* Ti substituting for Rh at the Σ5 (310)[001] symmetric tilt grain boundary in CsCl-type RhAl, one solute atom per 0.84 nm²: PBEsol (remark: not checked against measurements) energy of the solute at its most stable segregation site minus that on a substitutional site in bulk RhAl -1.48 eV